Computed values

crystal & space group & case & method & remark & result \\
\hline
A-type La₂O₃ & - & La vacancy, charge -2, spin 1/2, about Cs symmetry, nucleus: O with 4 La at 2.36 to 2.53 Å, 2.98 Å from the atom with the most spin & PBEsol on HSE06 geometries & this charge is never the stable one; the state is in doubt & isotropic hyperfine parameter a for ¹⁷O -2.94 MHz; ¹⁷O dipolar hyperfine coupling T (A∥ = a_iso + 2T) -7.37 MHz; eQV_zz/h at the ¹⁷O nucleus -1.34 MHz; N↑ − N↓ in the atom's Voronoi cell 0.047 electrons \\
baddeleyite-type HfO₂ & - & La substitutional on Hf, charge +2, spin 3/2, about C1 symmetry, nucleus: O with 3 Hf at 2.13 to 2.28 Å and 1 O at 2.37 Å, with the most spin & PBEsol on HSE06 geometries & a lower, rearranged state exists & isotropic hyperfine parameter a for ¹⁷O -6.48 MHz; ¹⁷O dipolar hyperfine coupling T (A∥ = a_iso + 2T) -24.7 MHz; eQV_zz/h at the ¹⁷O nucleus -7.82 MHz; N↑ − N↓ in the atom's Voronoi cell 0.506 electrons \\
monoclinic Ga₂O₃ & - & Cr substitutional on Ga, charge +1, spin 1, on the Ga site with 6 O at a mean 2.00 Å, about Cs symmetry, nucleus: O with 2 Ga at 1.86 to 2.01 Å and 1 Cr at 1.88 Å, 1.88 Å from the atom with the most spin, mean of 2 alike & r2SCAN on HSE06 geometries & in a test radical the isotropic part was over 25% off the all-electron value & isotropic hyperfine parameter a for ¹⁷O 0.20 MHz; ¹⁷O dipolar hyperfine coupling T (A∥ = a_iso + 2T) 1.55 MHz \\
monoclinic ZrO2 & P21/c & interstitial Zr, charge +1, spin 1/2, about C1 symmetry, nucleus: O with 4 Zr at 2.13 to 2.26 Å, 4.7 Å from the atom with the most spin & DD-PBE0 on HSE06 geometries & - & isotropic hyperfine parameter a for ¹⁷O -5.33 MHz; ¹⁷O dipolar hyperfine coupling T (A∥ = a_iso + 2T) -2.26 MHz; eQV_zz/h at the ¹⁷O nucleus -0.61 MHz; N↑ − N↓ in the atom's Voronoi cell 0.017 electrons \\
HfZrO₄ & Pc, No. 7 & vacancy-C pair (V_O–C_O), polar orthorhombic phase, Hf and Zr in alternate (001) planes, charge -1, spin 1/2, on the O site with 1 Hf and 2 Zr at a mean 2.11 Å and the O site with 2 Hf and 2 Zr at a mean 2.19 Å, about C1 symmetry, nucleus: O with 2 Zr at 2.06 to 2.20 Å and 1 Hf at 2.09 Å, 3.73 Å from the atom with the most spin & r2SCAN on HSE06 geometries & this charge is never the stable one; in a test radical the isotropic part was over 25% off the all-electron value & isotropic hyperfine parameter a for ¹⁷O -8.40 MHz; ¹⁷O dipolar hyperfine coupling T (A∥ = a_iso + 2T) -2.69 MHz \\
rutile TiO₂ & P4₂/mnm, No. 136 & Mg substitutional on Ti, charge -1, spin 1/2, about Cs symmetry, nucleus: O with 3 Ti at 1.93 to 2.01 Å, 2.76 Å from the atom with the most spin, mean of 2 alike & r2SCAN on HSE06 geometries & this charge is never the stable one; in a test radical the isotropic part was over 25% off the all-electron value & isotropic hyperfine parameter a for ¹⁷O -4.31 MHz; ¹⁷O dipolar hyperfine coupling T (A∥ = a_iso + 2T) -4.30 MHz \\
tetragonal rutile SnO₂ & - & O self-interstitial, charge +1, spin 1/2, about C1 symmetry, nucleus: O with 3 Sn at 2.05 to 2.11 Å, 2.63 Å from the atom with the most spin & PBEsol on HSE06 geometries & - & isotropic hyperfine parameter a for ¹⁷O -5.13 MHz; ¹⁷O dipolar hyperfine coupling T (A∥ = a_iso + 2T) -3.65 MHz; eQV_zz/h at the ¹⁷O nucleus 6.66 MHz; N↑ − N↓ in the atom's Voronoi cell 0.022 electrons \\
wurtzite ZnO & - & zinc–oxygen divacancy (V_Zn–V_O), charge +1, spin 1/2, about C1 symmetry, nucleus: O with 4 Zn at 1.95 to 1.98 Å, 3.02 Å from the atom with the most spin & HSE06 & - & isotropic hyperfine parameter a for ¹⁷O -4.36 MHz; ¹⁷O dipolar hyperfine coupling T (A∥ = a_iso + 2T) -6.09 MHz; eQV_zz/h at the ¹⁷O nucleus -0.63 MHz; EFG asymmetry parameter η 0.33; N↑ − N↓ in the atom's Voronoi cell 0.033 electrons; spin-up minus spin-down s occupation in the atom's PAW sphere 0.001 electrons \\
alpha-quartz SiO₂ & P3₂21, No. 154 & Se substitutional on O, charge +1, spin 1/2, about C1 symmetry, nucleus: O with 2 Si at 1.62 Å, 3.12 Å from the atom with the most spin & HSE06 & - & isotropic hyperfine parameter a for ¹⁷O -12.6 MHz; ¹⁷O dipolar hyperfine coupling T (A∥ = a_iso + 2T) -3.82 MHz; eQV_zz/h at the ¹⁷O nucleus -5.37 MHz; EFG asymmetry parameter η 0.31; N↑ − N↓ in the atom's Voronoi cell 0.028 electrons; spin-up minus spin-down s occupation in the atom's PAW sphere 0.002 electrons \\
α-Al₂O₃ & R3̄c, No. 167 & C substitutional on Al, charge +3, spin 1, about C1 symmetry, nucleus: O with 3 Al at 1.79 to 1.86 Å, 2.67 Å from the atom with the most spin & HSE06 & - & isotropic hyperfine parameter a for ¹⁷O -4.64 MHz; ¹⁷O dipolar hyperfine coupling T (A∥ = a_iso + 2T) -3.19 MHz; eQV_zz/h at the ¹⁷O nucleus 3.69 MHz; EFG asymmetry parameter η 0.32; N↑ − N↓ in the atom's Voronoi cell 0.043 electrons; spin-up minus spin-down s occupation in the atom's PAW sphere 0.002 electrons \\
4H-SiC & - & interstitial O, 4H polytype, charge -1, spin 1/2, about Cs symmetry, nucleus: O with 1 C at 1.41 Å and 2 Si at 1.63 to 2.01 Å, part of the defect, 1.63 Å from the atom with the most spin & r2SCAN on HSE06 geometries & this charge is never the stable one; probably depends on the cell's size; in a test radical the isotropic part was over 25% off the all-electron value & isotropic hyperfine parameter a for ¹⁷O -39.8 MHz; ¹⁷O dipolar hyperfine coupling T (A∥ = a_iso + 2T) -0.35 MHz \\
InGaZnO4 & P2/m & P on O's site, Ga and Zn ordered in rows, charge 0, spin 1/2, on the O site with 2 Ga and 2 Zn at a mean 2.03 Å, about Cs symmetry, nucleus: O with 1 Ga at 1.84 Å and 2 Zn at 1.95 to 1.98 Å, 2.87 Å from the atom with the most spin, mean of 2 alike & r2SCAN on HSE06 geometries & this charge is never the stable one; in a test radical the isotropic part was over 25% off the all-electron value & isotropic hyperfine parameter a for ¹⁷O -51.2 MHz; ¹⁷O dipolar hyperfine coupling T (A∥ = a_iso + 2T) -12.9 MHz \\
rutile GeO₂ & P4₂/mnm, No. 136 & Ge vacancy, charge 0, spin 1, about Cs symmetry, nucleus: O with 3 Ge at 1.83 to 1.90 Å, 4.49 Å from the atom with the most spin, mean of 2 alike & r2SCAN on HSE06 geometries & a lower, rearranged state exists; the state is in doubt; the ground state is unsure; in a test radical the isotropic part was over 25% off the all-electron value & isotropic hyperfine parameter a for ¹⁷O -3.64 MHz; ¹⁷O dipolar hyperfine coupling T (A∥ = a_iso + 2T) -1.04 MHz \\
HfSiO4 & I41/amd & interstitial H next to interstitial H, charge -1, spin 1/2, about C2 symmetry, nucleus: O with 1 Si at 1.74 Å and 2 Hf at 2.10 to 2.11 Å, 2.1 Å from the atom with the most spin, mean of 2 alike & r2SCAN on HSE06 geometries & this charge is never the stable one; in a test radical the isotropic part was over 25% off the all-electron value & isotropic hyperfine parameter a for ¹⁷O -0.23 MHz; ¹⁷O dipolar hyperfine coupling T (A∥ = a_iso + 2T) -5.52 MHz \\
bixbyite In2O3 & Ia-3 & F on O's site next to a vacancy of In, charge -1, spin 1/2, on the In site with 6 O at a mean 2.19 Å, about C1 symmetry, nucleus: O with 4 In at 2.17 to 2.26 Å, 2.66 Å from the atom with the most spin & PBEsol on HSE06 geometries & this charge is never the stable one & isotropic hyperfine parameter a for ¹⁷O -6.81 MHz; ¹⁷O dipolar hyperfine coupling T (A∥ = a_iso + 2T) -17.3 MHz; eQV_zz/h at the ¹⁷O nucleus -1.11 MHz; N↑ − N↓ in the atom's Voronoi cell 0.106 electrons \\